DFT results

1. orthorhombic TcMg2LiN4 in Pna2_1: hybrid DFT (HSE06) theoretical minimum vertical gap between the valence and conduction bands 3.24 eV
2. orthorhombic AlOCl in Pca2_1: r2SCAN+D4 magnetization M 0.0 Bohr magnetons per atom
3. trigonal InCu3Cl6 in P31m: rev-vdW-DF2 volume per atom 23 Å³/atom
4. hexagonal TaNaO2 in P6_3/mmc: a calculation of effective masses (r2SCAN on HSE06's structure, without spin-orbit coupling) effective hole mass mh* along the direction of smallest mass 0.62 m_0, effective hole mass mh* along the direction of largest mass 0.95 m_0, vertical energy spacing from the valence band edge to the next band below 0.68 eV, minimum interband spacing to the next-higher band over near-edge electron states 0.25 eV, minimum energy spacing between the highest and second-highest valence bands near the band edge 0.43 eV